| crystal | case | method | breaking Mo-Cl bond distance at the TS [Å] | magnitude of the imaginary vibrational wavenumber at the saddle point, slab kept rigid [cm⁻¹] | total net Bader charge of the adsorbed species in the TS geometry [e] | ΔE_ZPE‡ for the forward reaction [eV] |
|---|---|---|---|---|---|---|
| MoCl4* → MoCl3* + Cl* on Mo(110) already carrying 10.7 × 10¹⁴ H adatoms/cm² | in-plane cell area 1.12 nm² | rev-vdW-DF2 | 3.50 | 53 | -1.44 | -0.01 |
| MoO(HCl)(NH2)Cl* → MoO(NH2)Cl* + HCl* on the Mo/N-terminated β-Mo2N(001) surface | - | rev-vdW-DF2 | 3.69 | 46 | -0.88 | -0.01 |